First-principles data

At the r2SCAN meta-GGA level, the cobalt aluminum oxide CoAl3O6 [Cm] shows a magnetic moment of 0.00 μB per atom. According to HSE06 hybrid DFT, the cesium strontium lead fluoride Cs2SrPbF6 [Cmcm] (spin-unpolarized) has an atomic volume of 23.4 Å³/atom. According to r2SCAN meta-GGA, Ir2PRu2Si3(20-1) surface [P21/c] has a workfunction of 4.95 eV. At the r2SCAN+rVV10 level, In2Cr3Cl8 [P-3m1] shows a formation enthalpy of -1.24 eV/atom. At the HSE06+D3 level, Mg5SeS4 [C2/m] shows a magnetic moment of 0.00 μB per atom. According to HSE06 hybrid DFT, Br2Cl6HfI4Mo6S14 [C2] has a computed direct band gap of 2.78 eV. According to r2SCAN meta-GGA, a (101)-oriented surface of magnesium molybdenum oxide Mg2MoO5 [C2/m] has a surface energy σ of 0.54 J/m^2. According to r2SCAN meta-GGA, Rb2S4SeThZn2 [Cmc21] has an E_form of the lowest-energy stoichiometric antisite pair of 1.72 eV. According to r2SCAN meta-GGA, Ge3O16Ti3Zn4(010) surface [P1] has a surface energy σ of 1.10 J/m^2. At the r2SCAN meta-GGA level, the palladium zinc arsenide Pd30Zn4As [Amm2] shows an atomic volume of 14.9 Å³/atom. According to r2SCAN meta-GGA, boron at an interstitial site (B_i) in intermetallic Ca3Pd12Ag [Im-3m] has a binding energy (BE) of one additional B atom of 2.19 eV, an effective volume of one added boron atom of 7.1 Å3 and a B-induced change in net cell magnetic moment (one atom added) of 0.00 μ_B. At the r2SCAN meta-GGA level, the strontium silver palladium fluoride Sr7AgPd8F48 [P-1] shows an atomic volume of 14.7 Å³/atom. At the r2SCAN meta-GGA level, Gd6CrO12 [R-3] shows a G-modulus of 61 GPa and an elastic modulus of 161 GPa. At the r2SCAN meta-GGA level, Al8CrW11O48 [P2] shows a formation enthalpy of -2.56 eV/atom. At the r2SCAN meta-GGA level, the platinum mercury selenide Pt3Hg2Se [I4/mmm] shows a volumetric mass density of 15.59 g/cm3, a formation energy ΔE_cp relative to the most competing phases of 198 meV per atom, a cohesive energy per atom of 3.42 eV/atom and a density of states at the Fermi level of 0.46 per eV per atom. According to a search for hops corrected in HSE06 (with a learned potential, which alone relaxed some or all structures), the lithium magnesium fluoride Li2MgF4 [P4122] (ion: Li, by: vacancy, directions: 1) has an activation energy for lithium migration by the vacancy mechanism along the most favourable path, calculated with HSE06 of 0.16 eV.